DFT results

According to r2SCAN meta-GGA, ScTaOs₂ (#225) has a net magnetic moment of 0.00 μB/atom.
At the HSE06 hybrid DFT level, BiCd₂BF₄ (#122) shows a net magnetic moment of 0.00 μB/atom.
At the r2SCAN+rVV10 level, MgCuGe (#129) shows a net magnetic moment of 0.00 μB/atom.
At the r2SCAN meta-GGA level, Ba3SiO5 (I4/mcm) shows a net magnetic moment of 0.00 μB/atom.
At the r2SCAN meta-GGA level, Ti₃GeN (#63) shows a net magnetic moment of 0.00 μB/atom.
According to r2SCAN meta-GGA, B31 NiSi has a net magnetic moment of 0.00 μB/atom.
At the r2SCAN meta-GGA level, K₂Ge₂O₃ (#199) shows a net magnetic moment of 0.00 μB/atom.
According to r2SCAN+rVV10, SrNd2Te4 (P2/m) (remark: 4f moments left out) has a net magnetic moment of 0.00 μB/atom.
According to r2SCAN meta-GGA, Li₂CdGeS₄ (#121) has a net magnetic moment of 0.00 μB/atom.
According to GGA-PBEsol, ScHfB₄ (#12) has a net magnetic moment of 0.00 μB/atom.
At the r2SCAN meta-GGA level, ZrNb₄ (#12) shows a net magnetic moment of 0.00 μB/atom.
At the r2SCAN meta-GGA level, ordered NiIn₀.₅Ga₀.₅ (#25) shows a net magnetic moment of 0.00 μB/atom.
At the r2SCAN meta-GGA level, Ti₃InO (#221) (remark: the magnetic order is undecided) shows a net magnetic moment of 0.62 μB/atom.
At the r2SCAN meta-GGA level, Cs₂In₂O₃ (#14) shows a net magnetic moment of 0.00 μB/atom.
At the r2SCAN+rVV10 level, Li₂PbSe₃ (#36) shows a net magnetic moment of 0.00 μB/atom.
At the r2SCAN+rVV10 level, BiInGe2Te6 (R3) shows a net magnetic moment of 0.00 μB/atom.